Computed values

crystal  case  method  calculated gap between the highest occupied and lowest unoccupied levels [eV]  M_tot per cell [Bohr magnetons]  maximum site-projected spin moment [Bohr magnetons]
B-vanadium(V) oxide  platinum substitutional on vanadium (Pt_V), doped with 8.33% platinum  HSE  1.443  1  0.553